| Crystal | Symmetry | Method | Magnetic moment per atom [μ_B/atom] |
|---|---|---|---|
| Ca2MgC3O9 | Pnma | DFT-r2SCAN | 0.00 |
| Sn2Te3 | R-3m | r2SCAN+rVV10 | 0.00 |
| Ta2SrO6 | P4/mmm | DFT-r2SCAN | 0.00 |
| SnRhTh | P-62m | r2SCAN+rVV10 | 0.00 |
| YLiS2 | R-3m | DFT-r2SCAN | 0.00 |
| Al8Bi3La5O24 | R3 | DFT-r2SCAN | 0.00 |
| ZnSi2As2Se2 | P-42m | r2SCAN+rVV10 | 0.00 |
| Sc6SeS4 | C2/m | DFT-r2SCAN | 0.00 |
| ScHf2B2N2 | P63/mmc | optB86b-vdW | 0.00 |
| IrSbTe | P213 | SCAN | 0.00 |
| V2Ca3O8 | C2/c | r2SCAN+U | 0.00 |
| MgRu2Ir3 | P4/mmm | DFT-r2SCAN | 0.00 |
| Ag4Li2Te3 | P21/c | r2SCAN+D4 | 0.00 |
| CuCsO | P-3m1 | r2SCAN+U | 0.00 |
| Sn2CuSbTe3Se | R3m | DFT-r2SCAN | 0.00 |
| TaSbO4 | Pna21 | DFT-r2SCAN | 0.00 |
| ScGe2SbSe5 | P3m1 | r2SCAN+rVV10 | 0.00 |
| SnHf3N | Cmcm | DFT-r2SCAN | 0.00 |
| rutile TiO2 | - | r2SCAN+U | 0.00 |
| GeS2 | P-4m2 | DFT-r2SCAN | 0.00 |
| Mn4CaO5 | R-3m | r2SCAN+U | 0.00 |
| ScIrS3 | R-3 | DFT-r2SCAN | 0.00 |
| ordered Sn0.5Ge0.5Te | Cc | DFT-r2SCAN | 0.00 |
| Zr3MgN4 | P63/mmc | DFT-PBEsol | 0.00 |
| Sc6BiSe5 | C2/m | DFT-r2SCAN | 0.00 |
| Ir2Fe3TeS12 | P21/m | DFT-r2SCAN | 0.00 |
| SnSr3Se2S2 | P4mm | r2SCAN+rVV10 | 0.00 |
| Cs2WO6Te | P213 | DFT-HSE06 | 0.00 |
| Nb2MgO6 | P42/mnm | DFT-r2SCAN | 0.00 |
| Ag3PSe4 | I-42m | r2SCAN+rVV10 | 0.00 |
| PtS | P42/mmc | DFT-r2SCAN | 0.00 |
| WSnO4 | P21/c | DFT-r2SCAN | 0.00 |